DFT (PBEsol) gives Mn at the Σ17 (410)[001] symmetric tilt grain boundary in fcc Cu (substituting for Cu, 3.79 solute atoms per nm²) a magnetic moment of the Mn solute of 3.88 μB. DFT-LDA predicts that manganese in the core of the Σ = 19 (116)[1-10] symmetric tilt CSL boundary in bcc molybdenum (substituting for Mo, 3.27 solute atoms per nm²) (remark: the functionals differ on the solute's moment) has a magnetic moment of the Mn solute of 0.00 μB.